formula & symmetry & system & measured & method & remark & result \\
\hline
As1 Ca1 La1 Se1 & R3m & - & - & HSE & - & calculated lowest direct bandgap 1.819 eV \\
Al1 Cd1 Ga1 Se2 Te2 & C2 & - & - & HSE & - & calculated lowest direct bandgap 2.314 eV \\
AuAg4Sn & C2/m & - & - & r2SCAN+rVV10 & - & formation energy -0.03 eV per atom \\
Al2 Cr1 Zn1 & I$\bar{4}$m2 & - & - & HISS & doubtful: a missing or small moment may come from starting with too little spin, or none & lowest optical-branch frequency at the BZ center (negative for an imaginary mode) 196.9 cm-1 \\
Lu1 O8 P1 Sb1 Y1 & I$\bar{4}$m2 & with the lattice vectors of YLuPAsO$_8$ & - & HSE & - & calculated electronic band gap 5.26 eV \\
Zn3SO2 & Pm & - & - & HSE & - & ρ$_{calc}$ 5.046 g cm⁻³; average nearest-neighbor distance ⟨d$_{NN}$⟩ 2.039 angstrom; unit cell dimension a 5.880 angstrom; lattice constant b 3.461 angstrom; c-axis lattice parameter 8.650 angstrom; angle β between the conventional lattice vectors a and c 103.4 degrees \\
Cs1 H2 N1 & Cm & biaxially strained by +2% in the (100) plane & unstrained Cs1 H2 N1 (tetragonal, P4/nmm): density = 3.7 g/cm³ (298 K) & r²SCAN & - & unit cell dimension a 7.246 angstrom; lattice constant b 5.109 angstrom; c-axis lattice parameter 4.327 angstrom; ρ$_{calc}$ 3.234 g cm⁻³; average nearest-neighbor distance ⟨d$_{NN}$⟩ 1.512 angstrom; shortest bond length from Cs to its first coordination sphere 2.975 angstrom \\
ordered In$_{0.75}$Ga$_{0.25}$Te$_{0.25}$Se$_{0.25}$S$_{0.5}$ & Pm & - & - & PET-MAD-S 1.6 (machine-learned potential) & - & isotropic shear modulus μ (Hill approximation) 16.34 GPa; polycrystalline Young's modulus (Hill) 40.02 GPa; highest Γ-point phonon frequency of the simulation cell 329.6 cm-1; ΔH$_{mix}$ relative to In$_3$GaTeS$_3$ (Pm) and In$_3$GaTeSe$_3$ (Pm) -4.162 meV/atom; Poisson's ratio from the Hill-averaged bulk and shear moduli 0.225; longitudinal wave speed c$_L$ in a polycrystal 2.945 km s⁻¹ \\
Hf5 Sc1 & P$\bar{6}$2m & - & - & r²SCAN & - & ρ$_{calc}$ 11.51 g cm⁻³; average nearest-neighbor distance ⟨d$_{NN}$⟩ 3.124 angstrom; unit cell dimension a 5.567 angstrom; c-axis lattice parameter 5.038 angstrom; average distance from the Hf site to its 12 nearest neighbors 3.170 angstrom \\
rock-salt BaO & Fm$\bar{3}$m & +1% equibiaxial strain in (001), other strain components zero & - & r²SCAN & - & average nearest-neighbor distance ⟨d$_{NN}$⟩ 2.771 angstrom; shortest bond length from O to its first coordination sphere 2.771 angstrom; distance from O to its farthest first-shell neighbor 2.799 angstrom \\
Ge3Si & R3m & +1% biaxial strain in the (0001) plane & - & GGA-PBEsol & - & calculated electronic band gap 0.21 eV \\
Fe1 Nb5 & P4/mmm & - & - & SevenNet-l3i5 (machine-learned potential) & without LO-TO splitting & highest optical phonon frequency at Γ 207 cm-1 \\